Calculated properties

isolated slab with 8 metal-atom layers built from bulk ferroelectric Pca21 ZrO₂ in the (011) orientation, polar axis ∥ c, 1 × (O → N at the P+ surface, O → F at the P− surface)/38 Å²
functional: LDA on r²SCAN+rVV10 geometries
remark: not checked against measurements
surface energy (mean of both faces, relative to the crystal and free HF and NH3 and H2O at 0 K): 1.8 J/m²
energy relative to the bulk monoclinic (P21/c) phase and free HF and NH3 and H2O at 0 K: 582.4 meV per cation
energy of the crystal that it was cut from relative to the bulk monoclinic (P21/c) phase: 40.1 meV per cation
vacuum level at the polarization's positive face minus that at its negative face: -0.05 eV